Si, Ca_i, net spin moment: 1 μB for charge +1, 2 μB for charge 0
functional: HISS
remark: the spin is unsure; depends on the cell's size; such values missed their lab check
vertical optical ionization energy, electron to the conduction band, initial charge state 0: 0.05 eV
vertical emission energy for radiative hole capture at charge state 0: 1.36 eV
vertical photoionization energy for hole emission from charge state +1: 1.40 eV

alpha-quartz SiO2 (P3221), Au on Si's site, net spin 1 μB at charge -2 and 0 μB at charge -3, in a metastable form at charge -2
functional: HISS
remark: an unsure charge correction; such values missed their lab check
vertical optical ionization energy, electron to the conduction band, initial charge state -3: 2.97 eV
vertical emission energy for radiative hole capture at charge state -3: 6.00 eV

4H-SiC (P63mc), Cl_C, hexagonal C site, spin moment 0 μB in charge state +1 and 1 μB in charge state 0
functional: DFT-r2SCAN
remark: the spin is unsure; a lower electronic state was found; such energies were too low in their lab check
vertical optical ionization energy, electron to the conduction band, initial charge state 0: 1.22 eV
vertical emission energy for radiative hole capture at charge state 0: 1.38 eV

monoclinic HfO2 (P21/c), Ta_i, net spin moment: 1 μB for charge -2, 0 μB for charge -3
functional: DD-r²SCAN
remark: one charge is never the lowest (negative U); such values missed their lab check
vertical optical ionization energy, electron to the conduction band, initial charge state -3: 1.21 eV